Computed values

Crystal & Space group & System & Method & b* & C*_ab & Solar absorptance of a flat surface [%] & Visible light transmittance of a film 10 nm thick [%] & Width of the spectral range with hyperbolic behavior [eV] & 1550 nm reflectivity contrast between light polarizations [points] \\
\hline
lanthanum hexaboride & Pm-3m, cubic & wavelength: 1550, thickness: 10 & r2SCAN & -8 & 17 & 45 & 66 & 0.00 & 0 \\